{"compound": "indium gallium zinc oxide", "space_group": "R3m, rhombohedral", "system": "Ge dopant on an In site, ordered host, 1×10²⁰ defects per cm³ in charge state +1, excluding free-carrier scattering", "method": "HSE06 (partly with r²SCAN force constants) + T-matrix and Boltzmann transport", "remark": "the same calculation in r2SCAN missed its lab check on dopants that give free carriers; the defect's scattering is probably a little low; the real, disordered material conducts heat much less well", "lattice contribution to the thermal conductivity in the c direction at 300 K [W m-1 K-1]": 16.8}
{"compound": "zincblende silicon carbide", "system": "Fe dopant on a C site, q = +3, spin moment 3 μB, Fe relaxed off-site into an interstitial-vacancy-like configuration, defect density 1e20 cm⁻³, without phonon-carrier scattering", "method": "HSE06 (partly with r²SCAN force constants) + T-matrix and Boltzmann transport", "remark": "the same calculation in r2SCAN missed its lab check on dopants that give free carriers; the defect's scattering is probably a little low; leaves out scattering by the defect's spin or reorientation; may not be converged in the phonon mesh; from a small supercell, whose images affect the defect strongly", "300 K lattice thermal conductivity with phonon MFPs boundary-limited to 20 nm [W m-1 K-1]": 25.9, "300 K lattice thermal conductivity with phonon MFPs boundary-limited to 100 nm [W m-1 K-1]": 48.1, "300 K lattice thermal conductivity with phonon MFPs boundary-limited to 1000 nm [W m-1 K-1]": 73.1}